Simulation summary

RbZnInBr₆ [P312] was studied in r2SCAN, where its formation energy equals -1.35 eV per atom.

Within r2SCAN, NaCrTiS₄ [Cm] (under 10 GPa pressure) is found to have a lowest optical phonon at the zone centre (negative if imaginary) of 100.2 cm⁻¹.

Within PBEsol, Pd₅Pt [P4/mmm] is found to have an elastic constant C33 of 257.0 GPa, an elastic constant C44 of 81.01 GPa, a Poisson's ratio (Hill average) of 0.381, a longitudinal speed of sound in a polycrystal of 4.618 km/s, a transverse speed of sound in a polycrystal of 2.023 km/s and an elastic Debye temperature of 278.2 K.

Na₂CdSiSe₄ [I4̄2m] was studied in PBEsol, where its elastic constant C13 equals 15.17 GPa, its elastic constant C33 equals 85.93 GPa, its elastic constant C44 equals 9.63 GPa, its Poisson's ratio (Hill average) equals 0.318, its longitudinal speed of sound in a polycrystal equals 3.220 km/s and its transverse speed of sound in a polycrystal equals 1.663 km/s.

Within PBEsol, ZrNbN₂ [P4/mmm] (sheared by +2.25% between the [110] and [001] axes) (remark: without LO-TO splitting) is found to have a highest zone-center phonon of 533 cm⁻¹.

SrCu₃Ga [I4mm] was studied in r2SCAN+D3(BJ), where its density of states within about 0.2 eV of the Fermi level equals 0.414 states/eV per atom.

ScAg₂GaS₄ [I4̄] was studied in HSE06 (remark: without LO-TO splitting), where its highest zone-center phonon equals 361 cm⁻¹.

Within SevenNet-l3i5 (machine-learned potential), In₃Al₂Sb₂As₃ [R3m] is found to have an elastic constant C44 of 17.28 GPa, a Poisson's ratio (Hill average) of 0.324, a Vickers hardness (empirical estimate) of 2.960 GPa, a longitudinal speed of sound in a polycrystal of 3.947 km/s, a transverse speed of sound in a polycrystal of 2.015 km/s and an elastic Debye temperature of 216.8 K.